* polar orthorhombic (Pca21) HfO2 with Sc on 3.12% of the cation sites and F on 1.56% of the anion sites, stress-free, one quasi-random Hf31ScO63F cell, uniform polarization reversal with the polar and spacer layers swapping roles: r2SCAN+rVV10 (remark: not checked against measurements; another path to the same state is lower) polarization switching barrier 98.0 meV per formula unit
* wurtzite AlN with Zn on 12.5% of the cation sites and Ti on 12.5% of the cation sites, stress-free, one quasi-random Al36Zn6Ti6N48 cell, uniform polarization reversal through the layered hexagonal structure: r2SCAN meta-GGA (remark: not checked against measurements) polarization switching barrier 168.2 meV per formula unit, energy of the switched state referenced to the as-built state, dopants staying on the same sites -4.2 meV per formula unit, P_s along c (ΔP/2) 129.1 μC/cm²